CsRbBi2 (P21), temperature: 300 / Boltzmann equation in the hybrid HSE06 / mean lattice thermal conductivity in HSE06 at 300 K: 0.20 W/(m K) / lattice thermal conductivity in its worst direction at 300 K by the Boltzmann equation in HSE06: 0.14 W/(m K) / ratio of the best direction's lattice thermal conductivity to the worst's at 300 K by the Boltzmann equation in HSE06: 2.27 / mean width of the phonons, as a share of their frequency, at 300 K by the Boltzmann equation in HSE06: 5.74 % / share of the lattice thermal conductivity that is tunnelling between modes at 300 K by the Boltzmann equation in HSE06: 32.33 %
DyRhGa5 (P4/mmm) / r2SCAN / volume: 17.8 Å³ per atom
Cs2Mg8Te9 (Pm-3m), (111) surface / r2SCAN+rVV10 / ionization potential: 3.82 eV
BeAl2GeN4 (I-4) / r2SCAN / density: 4.03 g/cm³ / energy above competing phases: 32 meV/atom / cohesive energy: 5.41 eV/atom
Lu2O2(O2) (C2/m) / HSE06 / theoretical band gap: 5.93 eV
NiVSi2O7 (P1) / r2SCAN+U / formation energy: -2.55 eV per atom
Sc3InO6 (R3), (01-12) surface / r2SCAN / surface energy: 1.35 J/m²
ScZrNb3C3N2 (R3m), spin-orbit: if heavy / r2SCAN with the coupling to phonons / Sommerfeld coefficient γ in r2SCAN, with any correction for spin-orbit coupling: 14.95 mJ/(mol K²)
Na2AgPS4 (I-4) / r2SCAN / bulk modulus: 34 GPa
TlPb6BiNiSi6O21 (R3c), temperature: 300, mass of: Tl, mass: 39.0 / Boltzmann equation in r2SCAN, with Tl's mass set to 39 (remark: without scattering by spins) / lattice thermal conductivity along b at 300 K by the Boltzmann equation in r2SCAN, with one element's mass changed: 0.60 W/(m K) / lattice thermal conductivity along c at 300 K by the Boltzmann equation in r2SCAN, with one element's mass changed: 0.91 W/(m K)
Ga2Ge2O7 (C2/m) / a calculation of effective masses (r2SCAN on HSE06's structure, without spin-orbit coupling) / distance from the electrons' edge to the other spin's: 0.00 eV / electrons' distance to the next band at their edge: 3.98 eV / holes' least distance to the next band, among the states near their edge: 0.01 eV / hole mass in the lightest direction: 1.64 mₑ / hole mass in the heaviest direction: 4.14 mₑ / distance from the holes' edge to the other spin's: 0.00 eV
BeB2O4 (R-3), temperature: 300, grain: 1000 / r2SCAN / lattice thermal conductivity in its best direction at 300 K by the Boltzmann equation in r2SCAN: 129.29 W/(m K) / mean lattice thermal conductivity with one isotope of each element at 300 K by the Boltzmann equation in r2SCAN: 98.86 W/(m K) / share of the heat-carrying phonons' scattering that is by four-phonon collisions at 300 K by the Boltzmann equation in r2SCAN: 1.9 % / free path beyond which half of the heat is carried at 300 K by the Boltzmann equation in r2SCAN: 309.8 nm / lattice thermal conductivity along a at 300 K by the Boltzmann equation in r2SCAN: 80.95 W/(m K) / lattice thermal conductivity along b at 300 K by the Boltzmann equation in r2SCAN: 80.95 W/(m K)
Ag3TeSe2 (Imm2), (132) surface / PBEsol (remark: perhaps lowered by a distortion) / surface energy: 0.28 J/m²
Sr2EuNb4O8Te (P21/m) / r2SCAN / shear modulus: 57 GPa / Young's modulus: 147 GPa
WTe3O9 (R-3) / r2SCAN+rVV10 / formation energy: -1.50 eV per atom
antiperovskite Mg3PN, (110) surface / r2SCAN / surface energy: 1.19 J/m²
Na2BaCaTa4O12 (Immm) / PBEsol / theoretical band gap: 0.00 eV
Sc6Ag5 (Immm), (012) surface / r2SCAN / work function: 3.15 eV
MgSnN2 (Pna21) / PBEsol, with HSE06's band energies / acoustic phonons' share of the electrons' resistance, to the nearest 5%: 35 % / momentum relaxation time of electrons: 110 fs / electron mobility from full matrix elements, along the best axis: 990 cm²/(V s) / size of the Seebeck coefficient with 10¹⁸ electrons per cm³, by that model: 260 μV/K / electrons' density-of-states mass on HSE06's bands: 0.20 mₑ / weighted electron mobility, the mobility times the density-of-states mass to the power 3/2: 81 cm²/(V s)
SbTe4 (P21/m) / rev-vdW-DF2 / volume: 32.4 Å³ per atom
Ag2MgGeTe4 (Pc) / HSE06 / volume: 32.1 Å³ per atom
MgNb6O16 (P1), temperature: 300 / HSE06 / lattice thermal conductivity along c at 300 K by the Boltzmann equation in HSE06: 3.38 W/(m K)
MgBeTe2 (Pna21), temperature: 300, mass of: Be, mass: 24.3 / Boltzmann equation in PET-MAD, on a structure that the potential relaxed and DFT didn't, with Be's mass set to 24.3 / share of the lattice thermal conductivity that is tunnelling between modes at 300 K by the Boltzmann equation in a learned potential, with one element's mass changed: 0.67 % / share of the heat-carrying phonons' scattering that is by four-phonon collisions at 300 K by the Boltzmann equation in a learned potential, with one element's mass changed: 14.8 % / free path beyond which half of the heat is carried at 300 K by the Boltzmann equation in a learned potential, with one element's mass changed: 107.2 nm / lattice thermal conductivity along a at 300 K by the Boltzmann equation in a learned potential, with one element's mass changed: 13.47 W/(m K) / lattice thermal conductivity along b at 300 K by the Boltzmann equation in a learned potential, with one element's mass changed: 13.28 W/(m K) / lattice thermal conductivity along c at 300 K by the Boltzmann equation in a learned potential, with one element's mass changed: 14.83 W/(m K)
CaLaCu2O4 (I4/mmm) / r2SCAN / formation energy: -2.19 eV per atom